DFT results

With hybrid DFT (HSE06), we obtain for ordered Ba0.5Sr0.5LaNO (R3m, no. 160) (R3m ordering, 10% unlike pairs) a calculated Eg of 1.10 eV.
With DFT (r2SCAN), we obtain for Pb4Se2SnTe3 (R-3m, no. 166) (+2.25% (0001) biaxial strain, out-of-plane dimension fixed) a calculated Eg of 0.58 eV.
Calculations on AgHg2Mg4Rh (R-3m, no. 166) with DFT (r2SCAN) yield a calculated Eg of 0.00 eV.
Calculations on ordered AlAs0.8Sb0.2 (I-4, no. 82) (uniaxial strain ε = +1.5% along [001]) with hybrid DFT (HSE06) yield a calculated Eg of 1.93 eV.
With DFT-PBEsol, we obtain for In3Ru (P42/mnm, no. 136) ((110) biaxial strain, ε = +1%) a calculated Eg of 0.17 eV.
Calculations on C28H32ZnO9 (C2, no. 5) (at the lattice parameters of C28H32CdO9) with HSE06+D3 yield a calculated Eg of 3.78 eV.
Calculations on InAlSe2 (R-3m) with hybrid DFT (HSE06) yield a calculated Eg of 0.00 eV.
With hybrid DFT (HSE06), we obtain for IrPdSi (P4/nmm) (on the lattice of IrNiSi) a calculated Eg of 0.00 eV.
With HISS, we obtain for Fe2Ni9Pb (P4/mmm, no. 123) a calculated Eg of 0.00 eV.
Calculations on SiI3At (Pmn21) (at 6 GPa) with HSE06+D3 yield a calculated Eg of 1.97 eV.
Calculations on As2B2GaSb (Imm2, no. 44) (+1% (100) biaxial strain, out-of-plane dimension fixed) with hybrid DFT (HSE06) yield a calculated Eg of 0.00 eV.
Calculations on Pd2Ni3In2 (C2/m) with hybrid DFT (HSE06) yield a calculated Eg of 0.00 eV.
Calculations on Br3CsPb (P4/mbm, no. 127) ([001] axis strained by -3%, remaining dimensions unchanged) with B3LYP yield a calculated Eg of 3.14 eV.
With DFT (r2SCAN), we obtain for In2NP (R3m, no. 160) a calculated Eg of 0.00 eV.
With hybrid DFT (HSE06), we obtain for Pt5SnSb (P4/mmm) (at 3 GPa) a calculated Eg of 0.00 eV.
Calculations on LaNi4Si (Cmmm, no. 65) (at the lattice parameters of LaNi4Co) with DFT (r2SCAN) yield a calculated Eg of 0.00 eV.